With DFT-HSE06, we obtain for the neutral Sb_{Ga} defect (site 1 of 2) in ordered Ga0.5Al0.5Sb (space group C222) (24-atom supercell, referenced to the pure elements) (remark: doubtful: it includes the strain energy of another functional's geometry) a formation enthalpy of 2.20 eV. With DFT-r2SCAN, we obtain for the neutral P_{As} defect (site 4 of 5) in ordered In0.125Al0.875P0.125As0.875 (space group Cm) (32-atom supercell, referenced to the pure elements) a formation enthalpy of -0.15 eV. With DFT-HSE06, we obtain for the neutral V_{Al} defect in Ni2ZnAl2 (space group P-3m1) (30-atom supercell, referenced to the pure elements) (remark: doubtful: it includes the strain energy of another functional's geometry) a formation enthalpy of 3.22 eV. Calculations on a neutral O vacancy (site 3 of 4) in SrSnO3 (space group C2221) (40-atom cell, from the pure elements) with DFT-PBEsol yield a formation enthalpy of 3.75 eV. Calculations on the neutral N_{i} defect in PdZn3 (space group C2/m) (supercell size: 32 atoms, chemical potential limit: Pd-rich) with DFT-PBEsol (remark: doubtful) yield a formation enthalpy of 1.80 eV. With DFT-PBEsol, we obtain for a neutral Al vacancy in In3AlN4 (space group Pmm2) (32-atom cell, from the pure elements) a formation enthalpy of 9.08 eV. With MACE-MPA-0 (machine-learned potential), we obtain for the neutral V_{Ni} defect in CaNi4Al8 (space group C2/m) (26-atom supercell, referenced to the pure elements) a formation enthalpy of 2.04 eV. Calculations on a neutral Cu interstitial in K4RhO5 (space group I4) (30-atom cell, from the pure elements) with MACE-MPA-0+D3(BJ) (machine-learned potential) yield a formation enthalpy of 0.31 eV.